First-principles data

[DFT-PBEsol] cubic diamond (carbon), interstitial F (F_i) diffusion, path: the lowest for long-range travel, charge +1 (remark: a change of spin could lower the barrier): activation energy for migration = 3.40 eV
[DFT-r2SCAN] Li adatom on Li-terminated L12 Al3Li(100), top atoms shifted to the lowest form found in the cut's own cell (remark: this method missed its lab check on pure metals' adatoms; this form of the face wouldn't be stable in equilibrium): hopping barrier = 0.16 eV, sum of formation and migration energies for diffusion, stoichiometric composition at 300 °C = 0.35 eV
[DFT-HSE06] β-Si3N4 (P63/m), Zr migration by the interstitial mechanism, path: the lowest for long-range travel along one line, charge +2 (remark: not checked against measurements): activation energy for migration = 0.80 eV, migration volume (positive if pressure raises the barrier) = -0.4 Å^3
[PBEsol on r2SCAN geometries] nickel monosilicide (Pnma), vacancy-assisted Pd migration, on Si's site, paired with a vacancy of Si, axes b < a < c (remark: not checked against measurements; an upper bound; activation energies built on it missed their lab check): Em along [010] = 1.37 eV, upper limit on the migration energy for diffusion in all three dimensions = 1.60 eV, highest saddle-point energy for solute jumps, relative to the most stable solute–vacancy pair = 0.61 eV
[PBEsol on r2SCAN geometries] scandium trialuminide (Pm-3m), vacancy-assisted Li migration, on Al's site, paired with a vacancy of Al (remark: not checked against measurements; activation energies built on it missed their lab check): 3D migration barrier = 1.03 eV, highest saddle-point energy for solute jumps, relative to the most stable solute–vacancy pair = 0.67 eV
[RPBE] diffusion of the Co self-interstitial along the Σ5 (310)[001] symmetric tilt grain boundary in fluorite CoSi2 (remark: not checked against measurements): activation energy for migration along [001] = 2.04 eV, activation energy for migration along [1-30] = 2.04 eV, lowest-direction migration energy relative to bulk = -0.29 eV, migration barrier in the easiest direction minus the bulk's, plus the segregation energy = -0.56 eV
[RPBE] Rh_ad on Si-terminated RhSi(001) (MnP prototype), ideal cut, lowest-energy termination (remark: the same calculation in r2SCAN missed its lab check on pure metals' adatoms; its lowest form is Si vacancy plus Si adatom plus Rh adatom; may depend on the cell's size; may not be converged with the cell's size; this ideal face wouldn't be stable in equilibrium): Em (∥ [010]) = 0.61 eV, sum of formation and migration energies for diffusion along [010], stoichiometric composition at 300 °C = 0.76 eV, E‡ for migration parallel to [010], relative to the unreconstructed defect configuration = 0.37 eV
[DFT-PBEsol] cubic boron nitride, interstitial Co (Co_i) diffusion, path: the lowest for long-range travel, charge 0 (remark: not checked against measurements): activation energy for migration = 0.75 eV
[PBEsol on r2SCAN geometries] Ir (Fm-3m), La migration by the vacancy mechanism, on Ir's site, paired with a vacancy of Ir (remark: not checked against measurements): 3D migration barrier = 2.64 eV, highest saddle-point energy for solute jumps, relative to the most stable solute–vacancy pair = 2.64 eV
[DFT-r2SCAN] rutile tin(IV) oxide (P42/mnm), interstitial Li (Li_i) diffusion, path: the lowest for long-range travel along one line, charge +1 (remark: not checked against measurements): activation energy for migration = 0.13 eV, migration volume (positive if pressure raises the barrier) = -0.6 Å^3, strain derivative of the migration barrier for biaxial strain in the (001) plane (tensile positive) = -3 meV/%, lower limit over orientations of the slope of hopping barrier versus tensile strain, uniaxial loading along [100] = -21 meV/%, highest change in migration barrier per unit tensile strain over all orientations, uniaxial stress along [100] = 20 meV/%
[DFT-HSE06] zinc blende indium monophosphide, interstitial Ge (Ge_i) diffusion, path: the lowest for long-range travel, charge +2: activation energy for migration = 1.38 eV
[PBEsol on r2SCAN geometries] C1 N1 Ti2 (I41/amd), Ti-vacancy-assisted migration of Ti-site Mo, an ordered alloy (remark: not checked against measurements; activation energies built on it missed their lab check): Em along [100] = 4.77 eV, upper limit on the migration energy for diffusion in all three dimensions = 5.30 eV, highest saddle-point energy for solute jumps, relative to the most stable solute–vacancy pair = 4.75 eV
[DFT-PBEsol] diffusion of the B interstitial or interstitialcy along the Σ19 (331)[1-10] symmetric tilt grain boundary in diamond-cubic Si, charge 0 (remark: not checked against measurements): activation energy for migration along [1-10] = 0.93 eV, activation energy for migration along [11-6] = 1.37 eV, lowest-direction migration energy relative to bulk = 0.20 eV, migration barrier in the easiest direction minus the bulk's, plus the segregation energy = -0.34 eV
[optB86b-vdW on r2SCAN geometries] molybdenum monophosphide (P-6m2), vacancy-assisted Ru migration, on P's site, paired with a vacancy of P (remark: not checked against measurements; an upper bound; a lower path may be missing; activation energies built on it missed their lab check): barrier to migration parallel to the (001) plane = 2.08 eV, upper limit on the migration energy for diffusion in all three dimensions = 3.35 eV, highest saddle-point energy for solute jumps, relative to the most stable solute–vacancy pair = 1.37 eV
[DFT-r2SCAN] A-lanthanum sesquioxide, interstitial N (N_i) diffusion, path: the lowest for long-range travel within one plane, charge -3 (remark: not checked against measurements): activation energy for migration = 1.21 eV, migration volume (positive if pressure raises the barrier) = 20.3 Å^3, strain derivative of the migration barrier for biaxial strain in the (001) plane (tensile positive) = 85 meV/%, lower limit over orientations of the slope of hopping barrier versus tensile strain, uniaxial loading along [100] = -40 meV/%, highest change in migration barrier per unit tensile strain over all orientations, uniaxial stress along [100] = 64 meV/%
[DFT-HSE06] monoclinic hafnium(IV) oxide, interstitial Cu (Cu_i) diffusion, path: the lowest for long-range travel, charge +2 (remark: not checked against measurements): activation energy for migration = 3.12 eV
[DFT-PBEsol] zinc blende aluminium arsenide (F-43m), interstitial Cu (Cu_i) diffusion, path: the lowest for long-range travel, charge +1 (remark: not checked against measurements): activation energy for migration = 0.34 eV, migration volume (positive if pressure raises the barrier) = -0.8 Å^3, strain derivative of the migration barrier for biaxial strain in the (001) plane (tensile positive) = 4 meV/%, lower limit over orientations of the slope of hopping barrier versus tensile strain, uniaxial loading along [110] = 1 meV/%, highest change in migration barrier per unit tensile strain over all orientations, uniaxial stress along [110] = 3 meV/%
[RPBE] Ni vacancy on Ni-terminated δ-Ni2Si(100), ideal cut, lowest-energy termination (remark: the same calculation in r2SCAN missed its lab check on pure metals' adatoms; a lower path may exist): migration energy Em for motion across [010] = 1.75 eV, activation energy for diffusion perpendicular to [010] (formation + migration), stoichiometric crystal at 300 °C = 1.92 eV
[PBEsol on r2SCAN geometries] tantalum heminitride (P-31m), interstitial Cu (Cu_i) diffusion (remark: not checked against measurements): barrier to migration parallel to the (001) plane = 1.81 eV, 3D migration barrier = 3.20 eV, transition-state solution energy of Cu, highest saddle, vs. elemental bulk Cu = 6.17 eV
[DFT-PBEsol] cubic yttrium sesquioxide, interstitial As (As_i) diffusion, path: the lowest for long-range travel, charge -1 (remark: not checked against measurements): activation energy for migration = 1.09 eV
[DFT-PBEsol] the Mo adatom on Al-terminated A15 Mo3Al(110), ideal cut, lowest-energy termination (remark: the same calculation in r2SCAN missed its lab check on pure metals' adatoms; a lower path may exist; this ideal face wouldn't be stable in equilibrium): migration energy Em for motion across [001] = 1.74 eV, activation energy for diffusion perpendicular to [001] (formation + migration), stoichiometric crystal at 300 °C = 2.84 eV
[DFT-r2SCAN] wurtzite gallium mononitride, interstitial Ru (Ru_i) diffusion, path: the lowest for long-range travel within one plane, charge +2 (remark: a change of spin could lower the barrier; not checked against measurements): activation energy for migration = 2.35 eV, migration volume (positive if pressure raises the barrier) = 8.1 Å^3, strain derivative of the migration barrier for biaxial strain in the (001) plane (tensile positive) = -39 meV/%, lower limit over orientations of the slope of hopping barrier versus tensile strain, uniaxial loading along [100] = -37 meV/%, highest change in migration barrier per unit tensile strain over all orientations, uniaxial stress along [100] = 34 meV/%
[PBEsol on r2SCAN geometries] WSi2 (I4/mmm), Pt migration by the interstitial mechanism (remark: not checked against measurements): barrier to migration parallel to the (001) plane = 3.63 eV, upper limit on the migration energy for diffusion in all three dimensions = 4.01 eV
[rev-vdW-DF2] diffusion of the Mo self-interstitial in bulk tetragonal MoSi2 (remark: the same calculation in r2SCAN missed its lab check): diffusion barrier = 1.26 eV
[DFT-r2SCAN] magnesium monoxide (Fm-3m), interstitial P (P_i) diffusion, path: the lowest for long-range travel, charge +3 (remark: not checked against measurements): activation energy for migration = 1.89 eV
[RPBE] Rh (Fm-3m), Au migration by the vacancy mechanism, path: the lowest for long-range travel, on Rh's site, paired with a vacancy of Rh: activation energy for migration = 1.77 eV
[DFT-r2SCAN] titanium(IV) carbide (Fm-3m), vacancy-assisted Cu migration, on Ti's site, paired with a vacancy of Ti (remark: not checked against measurements; a lower path may be missing; activation energies built on it missed their lab check): Em along [111] = 4.35 eV, upper limit on the migration energy for diffusion in all three dimensions = 4.36 eV, highest saddle-point energy for solute jumps, relative to the most stable solute–vacancy pair = 2.50 eV
[RPBE] diffusion of the Ir self-interstitial along the Σ5 (310)[001] symmetric tilt grain boundary in CsCl-type IrAl (remark: not checked against measurements; a path might leave an antisite behind; may depend on the cell's width): activation energy for migration along [1-30] = 4.16 eV, lowest-direction migration energy relative to bulk = 1.52 eV, migration barrier in the easiest direction minus the bulk's, plus the segregation energy = -5.36 eV
[DFT-HSE06] zinc-blende SiGe (F-43m), Au migration by the interstitial mechanism, an ordered alloy, path: the lowest for long-range travel, charge -1 (remark: not checked against measurements): activation energy for migration = 0.88 eV
[DFT-PBEsol] Al3Zr (Pm-3m), Al vacancy (remark: the same calculation in r2SCAN missed its lab check on diffusion in compounds): activation energy for migration = 0.94 eV, diffusion activation energy Q, E_f + Em, stoichiometric composition at 300 °C = 1.64 eV
[DFT-PBEsol] diffusion of the interstitial H along the Σ5 (310)[001] symmetric tilt grain boundary in CsCl-type NiAl (remark: not checked against measurements): activation energy for migration along [001] = 0.24 eV, activation energy for migration along [1-30] = 1.07 eV, lowest-direction migration energy relative to bulk = -0.32 eV, migration barrier in the easiest direction minus the bulk's, plus the segregation energy = -1.07 eV
[DFT-PBEsol] intermetallic Cu2Al3 (P-3m1), Al_Cu-V_Cu pair (remark: the same calculation in r2SCAN missed its lab check on diffusion in compounds; a lower path may exist): migration barrier in the basal plane = 0.83 eV, Ea for diffusion in the a–b plane, formation energy included, stoichiometric material at 300 °C = 2.26 eV, Em along c = 1.55 eV, Q∥c (formation plus migration), stoichiometric crystal at 300 °C = 2.98 eV